First-principles data

LaInO3 (space group P63/mmc), Y substituting for La, 1 in 6; evGW@r²SCAN; calculated largest E_g near the Fermi energy 3.982 eV; calculated E_LUMO − E_HOMO 3.982 eV
barium stannate (BaSnO3) (space group C2/c); r²SCAN; shortest interatomic distance 1.996 Å
ZrSc3Sb2 (space group P-4m2), point defect Sb(Sc) (q = 0) (5-fold site), periodic cell with 24 atoms; r²SCAN; DOS near E_F (about ±0.4 eV) 0.796 states/eV per atom
Ga2In4Te3Se3 (space group Cm), atomically thin sheet, 2-layer stack; DFT-LDA (remark: doubtful); E_vac − E_VBM 5.1 eV
InAg2BaSe4 (space group I-42m); r²SCAN+D3(BJ)-ATM+SOC; calculated electronic band gap 0.0 eV
TiSiC2 (space group P-4m2), point defect H(i) (q = 0), periodic cell with 32 atoms; r²SCAN; calculated largest E_g near the Fermi energy 0.993 eV; calculated E_LUMO − E_HOMO 0.000 eV
ordered MnAl0.75Ga2.25 (space group P2/m); MVS; magnetic moment 0.3 Bohr magnetons per atom
CuAuYMg(110) surface (space group F-43m), 9.5 Å thick layer; r²SCAN; DOS near E_F (about ±0.2 eV) 0.719 states/eV per atom
W3TaN4 (space group Pmm2); GGA-PBEsol; DOS near E_F (about ±0.4 eV) 0.436 states/eV per atom
RuPt2Al4 (space group R-3m), Co substituting for Pt, 1 in 8; r²SCAN; DOS near E_F (about ±0.4 eV) 0.361 states/eV per atom
AgSc6Te2 (space group P-62m); r²SCAN; DOS near E_F (about ±0.2 eV) 0.983 states/eV per atom
Nb2ZrSnS8 (space group P2/m), point defect Nb(i) (q = 0), periodic cell with 24 atoms; HSE06+D3(BJ); DOS near E_F (about ±0.4 eV) 0.371 states/eV per atom
Magnéli phase Ti5O9, point defect In(Ti) (site 1 of 6), 1 out of 10; r²SCAN; DOS near E_F (about ±0.4 eV) 0.337 states/eV per atom; spin polarization near the Fermi level 60.14 %; net μ_spin per cell 3 Bohr magnetons; highest spin magnetic moment among all atomic sites 0.431 Bohr magnetons
NbTaSnO6(010) surface (space group Cm), 5.8 Å thick layer; HSE; E_vac − E_VBM 7.5 eV
Mg2BaO3 (space group Immm), point defect Br(O) (6-fold site), 3.7% Br substitution; GGA-PBEsol; calculated largest E_g near the Fermi energy 3.113 eV; calculated E_LUMO − E_HOMO 0.000 eV
Hf3Rh2In3 (space group P31m), Sn substituting for In, 1 in 18; DFT-LDA (remark: doubtful: it includes the strain energy of another functional's geometry); substitutional energy -0.2 eV
Ir3Ru(110) surface (space group P4/mmm), 7.6 Å thick layer; PET-OMat-S (machine-learned potential); surface energy σ 3.0 J m⁻²
NiSrSi3(100) surface (space group I4mm), 6.2 Å thick layer; DFT-LDA (remark: doubtful); DOS near E_F (about ±0.2 eV) 0.612 states/eV per atom
V3Cr2Ru (space group P4/mmm), (101) surface, 5.5 Å film; GGA-PBEsol; DOS near E_F (about ±0.2 eV) 1.044 states/eV per atom
CoLaC (space group P4_2/mmc), point defect H(i) (q = 0), periodic cell with 24 atoms; r²SCAN; largest atomic shift in the host crystal 0.175 Å
GaAu2La2(100) surface (space group P4/mbm), 15.7 Å thick layer; GGA-PBEsol; DOS near E_F (about ±0.2 eV) 0.831 states/eV per atom
PdIn (space group P213), (001) surface, 7.8 Å film; r²SCAN+D3(BJ)-ATM; WF 4.4 eV
TlPd2Se3 (space group P-3m1), point defect Co(Pd) (6-fold site), 1 out of 12; r²SCAN; lattice parameter along the a axis 7.377 Å; lattice parameter c 5.840 Å; mean dopant-site bond length (CN = 6) 2.407 Å; change in cell volume per atom -3.224 %
PtRhGe2 (space group Pmn2_1); r²SCAN; volume per atom 16 Å3/atom
Ag2MgAsS4 (space group I-4), point defect Va(As) (q = 0), periodic cell with 32 atoms; HSE; DOS near E_F (about ±0.4 eV) 0.227 states/eV per atom
β-SrSi2 (space group I41/amd), Zr substituting for Sr, 1 in 10; r²SCAN; substitutional energy 0.8 eV
Ga2CuInO4 (space group P-6m2); SevenNet-0 (machine-learned potential); volume per atom 13 Å3/atom
AuRu2Y3 (space group P4/mmm), point defect Cd(Au), 1 out of 4; DFT-LDA (remark: doubtful: it includes the strain energy of another functional's geometry); substitutional energy 1.0 eV
ZrBi3Ag2NaS8 (space group C2/m); HSE; volume per atom 24 Å3/atom
AlTa6Ge (space group Pm-3), point defect Sb(Ge), 1 out of 4; r²SCAN; lattice parameter along the a axis 5.181 Å; mean dopant-site bond length (CN = 12) 2.958 Å; change in cell volume per atom 1.071 %
Ca2PtAl3 (space group P63/mmc), neutral Al vacancy, 36-atom cell; GGA-PBEsol; DOS near E_F (about ±0.4 eV) 0.403 states/eV per atom
PtSrPoO6 (space group P312); GGA-PBEsol; volume per atom 15 Å3/atom